{"compound": "AgCu2", "space_group": "I4/mmm, No. 139", "method": "r²SCAN+SOC", "electronic density of states near the Fermi level (within about 0.2 eV) [states/eV per atom]": 0.277, "mean Fermi speed [10⁵ m/s]": 10.80}
{"compound": "AsS", "space_group": "C2/m", "system": "Br substituting for S, 1 in 24", "method": "DFT (LDA)", "electronic density of states near the Fermi level (within about 0.4 eV) [states/eV per atom]": 0.185}
{"compound": "MoP", "system": "(110) film, thickness ≈ 8 Å, N substituted for the outermost P", "method": "hybrid DFT (HSE06)", "computed energy gap [eV]": 0.00}
{"compound": "RhCo4(110)", "space_group": "I4/mmm, No. 139", "system": "film 7.2 angstroms in thickness", "method": "DFT (r2SCAN)", "net magnetic moment μ [μ_B/atom]": 1.74}
{"compound": "Ge2N2O", "space_group": "Cmc2_1, No. 36", "system": "bromine dopant on a nitrogen site, on 1 of 16 sublattice sites", "method": "hybrid DFT (HSE06)", "remark": "doubtful: it includes the strain energy of another functional's geometry", "ΔE_sub [eV]": 4.51}
{"compound": "Sr4BiP2", "space_group": "I-42d, No. 122", "method": "optPBE-vdW", "electronic density of states near the Fermi level (within about 0.4 eV) [states/eV per atom]": 0.794}
{"compound": "Mg3AgCu2", "space_group": "P4/mmm", "method": "MACE-MPA-0 (machine-learned potential)", "elastic constant C44 [GPa]": 49.78, "Poisson's ratio (Hill)": 0.300, "longitudinal sound velocity vl (polycrystalline) [km s⁻¹]": 4.441, "vt (polycrystal) [km s⁻¹]": 2.373, "Debye temperature ΘD from the average sound velocity [K]": 309.5}
{"compound": "NbWSe4", "space_group": "Pm", "method": "r²SCAN-L", "electronic density of states near the Fermi level (within about 0.4 eV) [states/eV per atom]": 0.460}